Task: estimate the r2SCAN+rVV10 result for wurtzite-structure AlN with 16.7% of its cation sites occupied by La ((0001) growth plane, 0% biaxial strain, disorder represented by a single quasi-random Al$_{40}$La$_8$N$_{48}$ supercell) (remark: this method missed its lab check).
Answer: optical permittivity perpendicular to c 5.13 and optical permittivity along c 5.25

Q: What does RPBE + Boltzmann transport give for D8m Mo$_5$Si$_3$ (remark: the same calculation in r2SCAN missed its lab check; the mean free path is too short for Boltzmann transport to be reliable)?
A: The phonon-limited resistivity at 673 K (along a) is 112 μΩ cm, the phonon-limited resistivity at 673 K (along c) is 129 μΩ cm and the phonon-limited resistivity at 673 K (averaged over directions) is 117 μΩ cm.